DFT results

[LDA on r²SCAN+rVV10 geometries] substrate-free ZrO2 film with a thickness of 8 cation layers, cut parallel to the (101) plane of the polar Pca21 crystal, polar axis ∥ c, 1 O removed and 1 NH put in instead at each surface of a 37 Å² cell (remark: not checked against measurements; includes the effect of the field from its faces' net charge; the bare film is only metastable; it may have no barrier to the lower form; only metastable): total-energy change per substitution of NH for O on the bare film, with uptake of NH3 and release of H2O (negative when energetically favoured) = 0.784 eV
[r²SCAN+rVV10] vacuum-separated HfO2 (100) slab containing 6 cation planes and constructed from the cubic structure (space group Fm-3m), H2O uptake: 1 per 25 Å² per face (remark: this method missed its lab check; the film left that phase as it relaxed, and what it became depends on the search; the bare film was held to its symmetry): [E(slab + n H2O) − E(bare slab) − n E(H2O)]/n = -4.643 eV
[r²SCAN on r²SCAN+rVV10 geometries] free-standing (101) slab of nonpolar orthorhombic (Pbcn) Hf0.5Zr0.5O2 with 8 cation layers, indices defined for lattice constants 4.9, 5.7, 5.2 Å, hafnium and zirconium occupying alternate planes, double-sided adsorption with 3 H2O per side in a 41 Å² cell (remark: the same calculation in r2SCAN+rVV10 missed its lab check; the bare film is only metastable): [E(slab + n H2O) − E(bare slab) − n E(H2O)]/n = -1.441 eV